{"formula": "CH4* dissociation to CH3* + H* on the Al/Co termination of CoAl(110), CH3-precovered at 7.7 nm⁻²", "case": "simulation cell of 0.91 nm² in the surface plane", "xc": "r2SCAN+rVV10//rev-vdW-DF2", "remark": "the same calculation in rev-vdW-DF2 missed its lab check on clean surfaces' barriers; the barrier may be too high, as the path starts above the reactants' lowest state; the program warned about an electronic state; the slab's lower magnetic state isn't used", "transition-state energy relative to the adsorbed reactant [eV]": 1.30, "ETS − E(gas-phase reactant) [eV]": 1.15, "change in transition-state energy from the clean surface, with both energies relative to the gas [eV]": 0.77}